Calculations on a neutral native vanadium interstitial in Mo₂VNbS₈ [#187] (36-atom cell) with vdW-DF2 yield a density of states within about 0.4 eV of the Fermi level of 0.385 states/eV per atom, a spin polarisation near the Fermi level of -6.62 %, a net spin moment of the cell of 4.507 μB and a largest spin moment on one atom of 2.004 μB.
Calculations on MgIn2Sn [Cmmm] with DFT (PBEsol) (remark: doubtful) yield a density of states within about 0.4 eV of the Fermi level of 0.398 states/eV per atom.
Calculations on VWSe₄ [#187] with r2SCAN meta-GGA yield a density of states within about 0.4 eV of the Fermi level of 0.166 states/eV per atom, a spin polarisation near the Fermi level of -24.78 % and a largest spin moment on one atom of 1.090 μB.
With DFT (PBEsol), we obtain for NiCo₅Fe₆ [#47] a density of states within about 0.4 eV of the Fermi level of 0.890 states/eV per atom, a spin polarisation near the Fermi level of -64.03 % and a largest spin moment on one atom of 2.772 μB.